First-principles data

[LDA on PBEsol geometries] vanadium disilicide (P6222), Si randomly substituted for V, 10% of V sites, equivalent to 3.2 per 100 total lattice sites: electronic density of states at the Fermi energy, N(EF) = 0.54 states/(eV atom)
[r²SCAN+rVV10//rev-vdW-DF2] reaction Ni(iPr-amd)2* → Ni(CH3CH(CH2)NC(CH3)NCH(CH3)CH3)(iPr-amd)* + H* on Al/Ni-terminated NiAl(110) precovered with 12.2 Al per nm², 1.64 nm² cell, iPr-amd: N,N'-diisopropylacetamidinate (remark: the same calculation in rev-vdW-DF2 missed its lab check on clean surfaces' barriers; the surface itself rearranges; the clean surface was searched harder than the layer; it binds differently on the clean surface): transition-state destabilization relative to the clean surface, both energies referenced to the gas (positive = less stable) = -0.69 eV
[LDA on r²SCAN geometries] cadmium selenide (F-43m), hexagonal stacking inclusion, four layers thick, on (111), both boundaries taken together (remark: not checked against measurements): fault energy per unit area = 12.2 mJ/m²
[PBE0-D3(BJ)//ωB97X-D3(BJ)] gas-phase dissociative electron attachment e⁻ + SiH3(NHtBu) → SiH2(NHtBu) + H⁻ (remark: not checked against measurements): thermodynamic threshold energy at 0 K = 3.02 eV
[HSE06 on r²SCAN geometries] low-density amorphous InGaZnO4 (5.53 g/cm³), O atom (bonded to 1 In, 1 Ga and 1 Zn at 1.89 to 2.14 Å), no defects, quench #7 (remark: such values missed their lab check; a learned potential made the glass): ¹⁷O QCC (C_Q) = 4.68 MHz
[scalar-relativistic MP2] an isolated pair of neutral Kr and Sr atoms, lowest electronic state found, relative to the separate atoms (remark: not checked against measurements): energy relative to the separated atoms at R = 2.6 Å = 1.124 eV, energy relative to the separated atoms at R = 2.8 Å = 0.665 eV, energy relative to the separated atoms at R = 3 Å = 0.420 eV, energy relative to the separated atoms at R = 3.25 Å = 0.251 eV, energy relative to the separated atoms at R = 3.5 Å = 0.149 eV, energy relative to the separated atoms at R = 3.75 Å = 0.083 eV
[transition-state theory on optB88-vdW//r²SCAN+rVV10] amorphous SiO2 with 4.1 OH per nm², reaction O-H* + Mo(NtBu)2(NMe2)2 → O-Mo(NtBu)2(NMe2)* + HNMe2 (Mo(NtBu)2(NMe2)2 = bis(tert-butylimido)bis(dimethylamido)molybdenum) at a full inhibitor layer of bis(dimethylamino)dimethylsilane (bound by SiMe2(NMe2)2 + H* → SiC4H12N* + C2H7N; 2.1 per nm²), 1.45 nm² cell, gas at 10 Pa (remark: not checked against measurements; from a constrained structure, not a true saddle; one patch of a glass that a learned potential made; the slab has a lower form; with estimated vibrations): base-10 logarithm of the per-site net rate in s⁻¹ at 150 °C, assuming no competing reactions = -6.6, base-10 logarithm of the per-site net rate in s⁻¹ at 250 °C, assuming no competing reactions = -6.9, base-10 logarithm of the per-site net rate in s⁻¹ at 350 °C, assuming no competing reactions = -7.1
[r²SCAN on r²SCAN+rVV10 geometries] hydroxylated α-Al2O3 (0001) facet with bridge-bonded OH at a surface concentration of 15.3/nm², Ir atom (in C10H14IrO4; bonded to 3 O, and to 3 O of the surface) of the adsorbed product of the step O-H* + Ir(acac)3 → O-Ir(acac)2* + Hacac, surface concentration Γ = 0.73 nm⁻² (remark: the product may have lower forms): initial-state Bader charge of Ir (no core hole) = 1.48 e, Bader atomic charge q(Ir) in the core-hole final state, hole charge counted = 1.48 e, core-hole-induced increase in the adsorbate's Bader electron count (overestimates CT) = 0.43
[ωB97X-D3(BJ)] the gas-phase ligand exchange Nb((CH3)3CN)(N(CH3)2)3 + AlH3 → NbH((CH3)3CN)(N(CH3)2)2 + AlH2(N(CH3)2): Nb–N interatomic distance for the bond that reacts in the first reactant = 2.00 angstrom, MBO(Nb–N) for the reacting bond in the first reactant = 0.85, Hirshfeld charge q_Nb in reactant 1 = 0.78 e, length of the aluminum–hydrogen bond that reacts in the second reactant = 1.59 angstrom, Mayer's bond order for the reacting aluminum-hydrogen bond in the second-listed reactant = 0.95, Hirshfeld charge on Al in the second reactant = 0.49 e
[transition-state theory on HSE06-D3(BJ)//r²SCAN+rVV10] a-TiO2 with a surface OH coverage of 4.1 per nm², reaction [C5H5N]H* + HfCl4 → [C5H5N]HfCl3* + HCl at a full inhibitor layer of pyridine (bound by pyridine + H* → C5H6N*; 1.4 per nm²), 1.46 nm² surface unit cell, gas-phase pressure of 10 Pa (remark: not checked against measurements; a lower path may exist; an unconfirmed saddle; one patch of a glass that a learned potential made; the reference layer relaxed to a lower form; with estimated vibrations): base-10 logarithm of the unimolecular rate constant from the adsorbed state in s⁻¹ at 250 °C = -3.0
[CCSD(T)//ωB97X-D3(BJ)] gas-phase dissociative ionization e⁻ + SiMe4 → SiMe3 + CH3⁺ + 2 e⁻ (remark: not checked against measurements): thermodynamic threshold energy at 0 K = 13.74 eV
[one-shot HSE06 on r²SCAN+rVV10 orbitals and geometries] free-standing (-111) slab of monoclinic (P21/c) HfO2 with 6 cation layers, bare, doped with 1 Nb for Hf and 1 N for O per 44 Å² cell, dopants in the second cation layer (remark: not checked against measurements): solution energy (taking up monoclinic NbON and giving off monoclinic HfO2) = 0.400 eV per Nb
[r2SCAN] polar orthorhombic (Pca21) ZrO2 with Gd on 6.25% of the cation sites and F on 3.12% of the anion sites, stress-free, one quasi-random Zr30Gd2O62F2 cell, uniform polarization reversal with the polar and spacer layers swapping roles (remark: the same calculation in r2SCAN+rVV10 missed its lab check; real films switch at far lower fields): forward intrinsic coercive field (maximum-slope estimate from the switching path) = 8.8 MV/cm, intrinsic Ec from the steepest slope of the path (backward) = 4.9 MV/cm
[ωB97M-V//ωB97X-D3(BJ)] gaseous HfI2, name: hafnium diiodide (remark: spin-contaminated): E(cation, optimized) − E(cation, neutral geometry) = -0.39 eV, ΔE_relax (anion, neutral geometry → anion geometry) = -0.14 eV
[r2SCAN] extra Ru atom in porous OSG (SiCOH) with CH3:Si = 2:3, charge state +2, averaged over the lowest-energy site in each cell (remark: this method missed its lab check; the glass is a bond-switching model): minimum interatomic distance to Ru = 2.06 angstrom
[CCSD(T)//ωB97X-D3(BJ)] gas-phase silylation RhCp(CO)2 + SiH4 → Rh(SiH3)(CO)2 + CpH (remark: not checked against measurements): ΔH_rxn at 298 K = 138.7 kJ/mol